crystal & space group & case & functional & remark & result \\
\hline
cubic InAs & F-43m & Si$_\text{As}$ defect, 1 in 16 & DFT (PBEsol) & doubtful & total spin magnetic moment of the cell 0.393 Bohr magnetons; maximum spin magnetic moment on a single atom 0.025 Bohr magnetons \\
Zr$_3$GaN$_2$ & P6$_3$/mmc & P$_\text{N}$ defect, 1 in 12 & DFT (PBEsol) & - & electronic density of states near the Fermi level (within about 0.4 eV) 0.425 states/eV per atom \\
MgPtNiAl & F-43m & (110) surface, 12.8 Å film & DFT (PBEsol) & - & work function φ 4.45 eV \\
chalcopyrite ZnSiP$_2$ & - & Hg$_\text{Zn}$ defect, 1 in 10 & DFT-LDA & doubtful: it includes the strain energy of another functional's geometry & energy of substitution 0.98 eV \\
Ag2CoAlF7 weberite & - & O_F defect (next to 2 Co), site fraction 1/28 & HSE06 hybrid DFT & - & lattice parameter a 7.202 Å; length of lattice vector b 10.27 Å; c lattice constant 7.720 Å; average bond length at the dopant site (2 nearest neighbors) 1.836 Å; relative change in volume per atom -0.460 % \\
NpSe & Fm-3m & (001) surface, 11.4 Å film & DFT-LDA & - & work function φ 3.34 eV \\
BaAuGa$_2$ & - & (001)-oriented film, about 14 Å thick (on the ordered crystal's own axes), with Cd for the outermost Ga & HSE06 hybrid DFT & - & work function φ 3.40 eV \\
Zr$_4$AgZn & P4/mmm & - & MACE-MPA-0 (machine-learned potential) & - & formation enthalpy -0.15 eV per atom \\
SrCaTi$_2$N$_4$ & P4mm & P$_\text{N}$ defect (site 3 of 3), 1 in 16 & r2SCAN meta-GGA & - & c lattice constant 7.631 Å; average bond length at the dopant site (4 nearest neighbors) 2.358 Å; relative change in volume per atom 3.875 % \\
Mg$_3$Pd$_3$Ga$_2$ & Cmcm & - & r2SCAN+rVV10 & - & electronic density of states near the Fermi level (within about 0.4 eV) 0.329 states/eV per atom \\
Cu$_4$CrSe$_4$ & I-42m & neutral Va$_\text{Cr}$ defect, 36-atom cell & DFT (PBEsol) & - & electronic density of states near the Fermi level (within about 0.4 eV) 0.496 states/eV per atom; electron spin polarization in an energy window around E$_F$ 48.24 %; total spin magnetic moment of the cell 3.867 Bohr magnetons; maximum spin magnetic moment on a single atom 1.904 Bohr magnetons \\
MoI$_3$ & Pmmn & neutral Mo$_\text{I}$ defect (site 2 of 4), 32-atom cell, Mo-rich & r2SCAN+rVV10 & - & defect formation enthalpy ΔH$_f$ 3.84 eV \\
Ba4InO & I41/a & (001) surface, 13.5 Å film & r2SCAN meta-GGA & - & E$_{surf}$ 0.36 J m⁻² \\
Rh$_4$Ag$_5$ & I4/mmm & - & r2SCAN+rVV10 & - & electronic density of states near the Fermi level (within about 0.4 eV) 1.174 states/eV per atom \\
Be$_2$Zn$_4$SSe$_5$ & P3m1 & neutral Be$_\text{Zn}$ defect (site 1 of 4), 48-atom cell & HSE06 hybrid DFT & - & mean outward relaxation of the nearest neighbours around the defect -0.162 Å; maximum atomic displacement in the host lattice 0.179 Å \\
beta-Mn-type Mo$_3$Al$_2$C & - & Ge$_\text{C}$ defect, 1 in 4 & HSE06 hybrid DFT & - & electronic density of states near the Fermi level (within about 0.4 eV) 0.450 states/eV per atom \\